Q: What does r²SCAN give for an extra Cu atom in amorphous WO3 (charge +2, Fermi level at mid-gap, mean over cells' lowest sites) (remark: not checked against measurements; a learned potential made the glass; the glass settled further in some cells)?
A: The solution energy (against bulk Cu) is -1.93 eV and the solution energy (against a free Cu atom) is -5.83 eV.

Q: What does HSE06 on r2SCAN geometries give for interstitial In in a-Si:H with 10 at.% H (q = +2 e, Fermi level in mid-gap, arithmetic mean over the global-minimum sites of the cells) (remark: not checked against measurements; a learned potential made the glass; charge or spin leaves the guest in some cells; the glass settled further in some cells)?
A: The solution energy (against a free In atom) is -1.09 eV.

Task: estimate the r²SCAN result for Si on Ni's site in NiAl (Pm-3m) (remark: not checked against measurements).
Answer: solution energy (against bulk Si and bulk Ni) 2.14 eV

Task: estimate the PBEsol on r2SCAN geometries result for Zn on Al's site in TiAl3 (I4/mmm) (the lowest of the inequivalent sites) (remark: not checked against measurements).
Answer: solution energy (against bulk Zn and bulk Al) 0.47 eV

Task: estimate the r²SCAN result for H trapped at a vacancy of Zr in ZrSi2 (Cmcm) (H next to 1 Si and 1 Zr, including the vacancy's formation, H taken from H2 gas, removed Zr referred to the pure element) (remark: not checked against measurements; it has a very soft mode at the vacancy, so its vibrations are rough).
Answer: solution energy (with zero-point energy) 4.18 eV

Q: What does PBE0-D3(BJ) on r2SCAN+rVV10 geometries give for one Ne atom in amorphous Si2N2O (at one cell's lowest site, centred 2.74 Å from the nearest atom of the undisturbed glass, closest contact Ne to O 2.76 Å) (remark: not checked against measurements; a learned potential made the glass)?
A: The solution energy (from the free gas, negative if bound) is -0.02 eV.

Task: estimate the PBEsol on rescaled r2SCAN geometries result for one F atom captured by the N monovacancy in TaN (P-62m, #189) (F coordinated by 5 Ta, vacancy formation energy included, F from HF releasing H2, removed N referenced to elemental N) (remark: not checked against measurements).
Answer: solution energy (without zero-point energy) 5.38 eV and solution energy (with zero-point energy from r2SCAN) 5.32 eV

Q: What does DD-PBE0 on r2SCAN geometries give for Mo_i in amorphous SiO2 (q = +3 e, Fermi level in mid-gap, arithmetic mean over the global-minimum sites of the cells) (remark: not checked against measurements; a learned potential made the glass)?
A: The solution energy (against a free Mo atom) is 1.16 eV.